Simulation summary

We ran HSE06 on Cu₂ZnSiO₄ [Pc] and found that its calculated least direct gap is 2.03 eV.
When Ni_Al in Al₄C₂SeS [I4̄] is calculated with r²SCAN, against HSE06's band edges, the defect's donor level, below the conduction-band bottom is 1.63 eV, the defect's acceptor level, above the valence-band top is 1.58 eV and the defect's deepest level, from the nearer band edge is 0.71 eV.